Computed values

Within r²SCAN, AuC3FeN3 in P2_1/m, #11 is found to have a computed least direct gap of 0.51 eV. iron tetrafluoride in I4_1md, #109 was studied in HSE, where its computed least direct gap equals 3.75 eV and its density equals 3.41 g/cm³.